Task: estimate the transition-state theory on HSE06-D3(BJ)//r²SCAN+rVV10 result for the reaction O-H* + Ru(tmm)(CO)3 → O-Ru(CO)3(tmm·H)* (Ru(tmm)(CO)3 = tricarbonyl(trimethylenemethane)ruthenium) at a full inhibitor layer of CF3COOH (bound by CF3COOH + OH* → C2O2F3* + H2O; 3.4 per nm²), less one molecule per cell, on OH-terminated amorphous SiO2 (4.1 OH nm⁻²) (1.45 nm² cell, gas at 10 Pa) (remark: not checked against measurements; from a constrained structure, not a true saddle; one patch of a glass that a learned potential made; the slab has a lower form; with estimated vibrations).
Answer: activation energy of the reaction from the adsorbed state, from the local Arrhenius slope at 250 °C 1.28 eV, lg(k/s⁻¹) for the reaction starting from the adsorbed state, 250 °C -0.4, common logarithm of the rate coefficient for the reverse process (per second) at 250 °C 4.5 and log10 of the forward rate per site in s⁻¹ at 250 °C, ignoring the reverse reaction -9.1

Task: estimate the r²SCAN ΔSCF on r²SCAN+rVV10 geometries result for a C atom (bonded to O and Co, and to O of the surface) of intact adsorbed CoCp(CO)2 on bare a-InGaZnO4 surface (coverage 0.86 per nm²) (remark: not checked against measurements; one small patch, and a learned potential made the glass; a bond of the surface opens; less sure, as electrons probably drifted into a level that the hole pulls down).
Answer: core-level C 1s binding-energy shift (relative to C bonded to O and Co in gaseous CoCp(CO)2) 0.44 eV and final-state (screening) part of the C 1s shift (relative to C bonded to O and Co in gaseous CoCp(CO)2) -1.47 eV

Task: estimate the PBEsol ΔSCF on r²SCAN geometries result for the Au–vacancy pair (AuSi–VSi) in diamond cubic elemental silicon (charge -1, atom: Au with 6 Si at 2.65 to 2.66 Å, part of the defect) (remark: such values missed their lab check, which had only other elements; the reference defect: the ground state's spin is unsure; one k-point can split like atoms by about 0.3 eV; the frozen core may make Au's shifts too large; less sure, as charge may have moved towards the hole).
Answer: Au 4f binding energy minus that of gold substituting for silicon in charge state -1 0.47 eV

Q: What does harmonic transition-state theory on optB88-vdW//rev-vdW-DF2 give for the dissociation of Mo(N(CH3)2)4* into Mo(CH3NCH2)(N(CH3)2)3* and H* on Mo(110) with 14.3 preadsorbed Si atoms per nm² (1.75 nm² cell) (remark: the same calculation in rev-vdW-DF2 missed its lab check on clean surfaces' barriers)?
A: The log10 γ at 300 °C, γ = reaction probability per gas-surface collision is 0.0.

Task: estimate the transition-state theory on r²SCAN+rVV10 result for the reaction [C4H9N]H* + Hf(NMe2)4 → [C4H9N]Hf(NMe2)3* + HNMe2 (Hf(NMe2)4 = tetrakis(dimethylamido)hafnium) at a full inhibitor layer of butylamine (bound by BuNH2 → C4H10N* + ½ H2; 2.5 per nm²) on bare Ru(0001) slab (1.57 nm² cell, gas at 10 Pa) (remark: not checked against measurements; the separated products may be too high; with estimated vibrations).
Answer: k_B T² d ln k_des/dT for the gaseous product at 250 °C 0.56 eV, log10(A_des / s⁻¹) for the gaseous product at 250 °C 18.1 and log10 of the first-order rate constant for desorption of the gaseous product in s⁻¹ at 250 °C 12.7

Q: What does DD-r²SCAN + one-dimensional multiphonon theory with HSE06 coupling give for a complex of a H interstitial defect and a N interstitial defect (H_i–N_i) in m-hafnium dioxide (net spin 1 μB at charge +1 and 0 μB at charge 0, in a metastable form at charge 0) (remark: one charge is never the lowest (negative U); the host also self-traps holes; from an extrapolated curve; near or past the s-wave limit, so it only shows fast capture; depends on where the coupling is taken; such values missed their lab check badly, and real capture can be far faster)?
A: The hole-capture cross section of the 0 charge state at 300 K, direct multiphonon process is 2.5e-17 cm².